Simulation summary

Cs2Pb2Cl3IBr2 (Pmm2)
functional: DFT-PBEsol
unit cell dimension a: 5.576 Å
b-axis lattice constant: 6.085 Å
length of lattice vector c: 11.59 Å
crystallographic density Dx: 4.533 g/cm3
mean nearest-neighbor separation: 3.060 Å
minimum first-shell distance around Pb: 2.796 Å